Simulation summary

According to derived from the RPA on the volume (on PBEsol's orbitals), SrHgCl4 (I4_1/a) has a density calculated in the random-phase approximation of 4.38 g/cm3.